Computed values

DFT (PBEsol) predicts that Sc2HfIr2 (space group P-3m1) (+2.25% [11-20] uniaxial strain, lateral dimensions fixed) has a wavenumber of the lowest-lying optical phonon at the Brillouin zone centre (negative if imaginary) of 114.0 cm⁻¹. PBEsol+DMFT gives CaTiPt2Sn (space group I-4m2) a maximum dynamically screened moment of a d shell in the paramagnetic state of 0.240 Bohr magnetons, a max. instantaneous d moment of 1.652 Bohr magnetons and a m*/m_band of 1.137. rMS-RPBEl predicts that TiMoZn4 (space group F-43m) has an atomic volume of 14.1 Å^3/atom. RS-DDH gives Mg2SnO4 (magnesium orthostannate) (space group Cmc21) (pressurized to 5 GPa) a calculated VBM–CBM gap of 5.61 eV. DFT (PBEsol) predicts that ZrNb3C2N2 (space group P3m1) has a heat of formation of -0.78 eV/atom. HSE06 hybrid DFT gives CuAuIn (space group Imma) a wavenumber of the lowest-lying optical phonon at the Brillouin zone centre (negative if imaginary) of -25.64 cm⁻¹. DFT-LDA predicts that TaSi4C5 (space group Cm) has a DOS near EF (about ±0.2 eV) of 0.239 states/eV per atom. r2SCAN meta-GGA gives ZnAsTe (space group Pmn21) a volumetric mass density of 6.219 g/cm3, a mean NN distance of 2.534 Å, a lattice constant a of 3.900 Å, a b-axis lattice constant of 5.620 Å, a unit-cell parameter c of 6.527 Å and a mean distance d_avg of the 6 nearest atoms from the Zn site of 2.759 Å. r2SCAN meta-GGA predicts that FrGaS2 (space group C2/c) has a wavenumber of the lowest-lying optical phonon at the Brillouin zone centre (negative if imaginary) of 28.89 cm⁻¹, an average electronic part of the relative permittivity of 3.599 and a mean long-wavelength refractive index of 1.897. DFT (PBEsol) gives AgRhS2 (space group R-3m) an elastic stiffness coefficient c13 of 82.66 GPa, an elastic stiffness coefficient c33 of 264.2 GPa, an elastic stiffness coefficient c44 of 10.14 GPa and a νH of 0.387. r2SCAN meta-GGA predicts that SrMg4 (space group I4/m) has a DOS near EF (about ±0.2 eV) of 0.439 states/eV per atom, a ħω_p (directional average) of 4.771 eV, a basal-plane Drude plasma energy ħω_p of 4.907 eV, an unscreened plasma frequency along c of 4.485 eV, a ⟨ρλ⟩ (orientational average) of 17.34 10⁻¹⁶ Ω m² and a basal-plane ρλ of 16.57 10⁻¹⁶ Ω m². PET-MAD-S 1.6 (machine-learned potential) predicts that Pd5Cu (space group P-62m) has an atomic volume of 14.5 Å^3/atom. PET-OMat-S+D3(BJ) (machine-learned potential) predicts that SrAlSnH (space group P3m1) has a G_VRH of 32.74 GPa, an E_Hill of 78.65 GPa, an elastic stiffness coefficient c11 of 113.0 GPa, an elastic stiffness coefficient c12 of 29.45 GPa, an elastic stiffness coefficient c13 of 23.62 GPa and an elastic stiffness coefficient c33 of 48.95 GPa. r2SCAN+SOC gives Mg4LaY (space group F-43m) a calculated VBM–CBM gap of 0.00 eV. DFT (PBEsol) gives LiAlSe2 (lithium aluminum diselenide) (space group P-4m2) a wavenumber of the lowest-lying optical phonon at the Brillouin zone centre (negative if imaginary) of 82.38 cm⁻¹, an average electronic part of the relative permittivity of 5.153, a mean long-wavelength refractive index of 2.270 and an extraordinary minus ordinary refractive index of -0.110. PET-MAD-S 1.6 (machine-learned potential) predicts that Hf2AlSi2 (space group Immm) (-1.6% equibiaxial strain in (010)) has a wavenumber of the lowest-lying optical phonon at the Brillouin zone centre (negative if imaginary) of 89.79 cm⁻¹. r2SCAN meta-GGA gives wurtzite-derived Zn2PN3 an atomic volume of 10.4 Å^3/atom. r2SCAN meta-GGA gives Bi2N (space group I41/amd) a volumetric mass density of 11.16 g/cm3, a mean NN distance of 2.519 Å, a lattice constant a of 5.142 Å, a unit-cell parameter c of 9.723 Å and a mean distance d_avg of the 3 nearest atoms from the Bi site of 2.555 Å. r2SCAN meta-GGA predicts that Ac2O3 (actinium(III) oxide) (space group P-3m1) (pressurized to 4 GPa) has a wavenumber of the lowest-lying optical phonon at the Brillouin zone centre (negative if imaginary) of 84.13 cm⁻¹. DFT (PBEsol) gives NbAu2 (space group I4/mmm) a bulk modulus B of 187 GPa. AM05 gives ordered Ta0.5Nb0.5Pd (space group P4/mmm) a heat of formation of -0.33 eV/atom. MACE-MPA-0 (machine-learned potential) gives InGa2AlSb4 (space group Amm2) (-1% biaxial strain in the (100) plane) (remark: without LO-TO splitting) a top zone-centre optical mode of 288 cm⁻¹. SevenNet-0 (machine-learned potential) gives TiNiSi4 (space group P4/mmm) (+1.6% biaxial strain in the (100) plane) an atomic volume of 15.3 Å^3/atom. PET-MAD-S 1.6 (machine-learned potential) predicts that ordered AlAs0.5Sb0.5 (space group I-42d) has a bulk modulus B of 58 GPa. BEEF-vdW predicts that YbRu2P2 (space group I4/mmm) has an atomic volume of 15.8 Å^3/atom. HSE06 hybrid DFT gives IrPt2 (space group P-3m1) a wavenumber of the lowest-lying optical phonon at the Brillouin zone centre (negative if imaginary) of 78.87 cm⁻¹. DFT (PBEsol) predicts that ZrIrAgAl (space group F-43m) (remark: without LO-TO splitting) has a top zone-centre optical mode of 243 cm⁻¹. DFT (PBEsol) gives Mn7S3Te4 (space group Imm2) (remark: not the ground state) a bulk modulus B of 32 GPa. MACE-MPA-0 (machine-learned potential) gives NiPdZn2As2 (space group P-4m2) an atomic volume of 16.6 Å^3/atom. PET-OMat-S (machine-learned potential) gives AuCu5 (space group P-62m) an atomic volume of 12.9 Å^3/atom. HISS gives Cu2MgGeS2Te2 (space group Fmm2) a calculated smallest direct gap of 1.487 eV. HISS+SOC predicts that NaLiSn2F6 (space group R3) (remark: doubtful) has an atomic volume of 16.1 Å^3/atom.